Simulation summary

formula; case; functional; remark; q_Bader(C) with the core hole (hole charge included) [e]; screening electrons gained by the adsorbate with the core hole (Bader count, which overstates charge transfer)
α-cristobalite SiO2 (101) with silanol number α_OH = 4.9 nm⁻² (single silanols); "C atom (in C2HO3Ru; bonded to O and Ru; one of 2 alike) of the adsorbed product of the step O-Ru(C5H5)(CO)2* + H2O → O-Ru(OH)(CO)2* + CpH (earlier: RuCpEt(CO)2 binds at O-H and loses Et as C2H6), θ = 0.61 nm⁻²"; r2SCAN on r2SCAN+rVV10 geometries; "the product may have lower forms; less sure, as electrons probably drifted into a level that the hole pulls down"; 0.47; 0.30